Calculated properties

PBE0-D3(BJ)//ωB97X-D3(BJ) predicts that the BaI + I⁻ channel of DEA to gaseous BaI2 (remark: not checked against measurements) has a thermodynamic energy threshold E_thr at 0 K of 0.79 eV. HSE06 on r2SCAN geometries gives a Ga atom (bonded to 4 O; 3.63 Å from the defect) at an O vacancy (charge 0; the missing O was bonded to 1 In and 3 Zn; nearest metals Zn at 1.6 Å, In at 1.7 Å, Zn at 1.8 Å, Zn at 2.8 Å and Zn at 3.3 Å) in amorphous InGaZnO4 (a-InGaZnO4) (remark: such values missed their lab check; a learned potential made the glass; includes a lasting rearrangement of the glass) a ⁷¹Ga C_Q of 13.9 MHz. r2SCAN predicts that a Cl interstitial defect in tetragonal TiPbO3 in P4mm, no. 99 (remark: the guest may have taken a host atom's site) has a nearest-neighbour Cl–Ti distance, charge state +1 of 2.46 Å and a nearest-neighbour Cl–Ti distance, charge state -1 of 2.46 Å. r2SCAN-D4/SMD//B3LYP-D4 gives the aqueous cleavage of the Si-N bond of SiCl(OH)2-NHSiH3 (a cluster model of nitride with leftover Cl) by water (helped by H3PO4) (3 further explicit waters, etchant at 1 mol/L, associative path) (remark: this method missed its lab check; ωB97M-V's Si-N barriers are far below those from measured etch rates) an activation free energy at 25 °C (largest rise from the reactants or any earlier minimum) of 42.0 kJ mol⁻¹ and a log10 of the reaction rate per bond in 1/s from the Eyring equation at 25 °C with 1 M etchant of 5.4.